Simulation summary

The band of the Zr-Cl stretch of Cl bonded to Zr (one mode per cell) at the reacting site after the step Hf-O-H* + ZrCl4 → Hf-O-ZrCl3* + HCl (earlier: HfCl4 binds at O-H and loses Cl as HCl, then H2O replaces the grafted group's Cl with OH, releasing HCl (three times)) on α-cristobalite SiO2(101) slab bearing 4.9 single silanols (≡Si-OH) per square nanometer of surface (supercell cross-section 1.6 nm²) was studied in r²SCAN+rVV10 (remark: such values missed their lab check in r2SCAN+rVV10; the product may have lower forms; less sure, as it couples to atoms that were held), where its harmonic wavenumber equals 309 cm-1.
Within DFT (r2SCAN), H_{i}-Ta_{Hf} in HfO2 (hafnium dioxide) (space group Pca2_1, #29) (charge -3, C1 symmetry, local vibrational mode: the 2nd highest of 3) is found to have a harmonic wavenumber of 1327 cm-1 and a harmonic wavenumber (D in place of the defect's H) of 955 cm-1.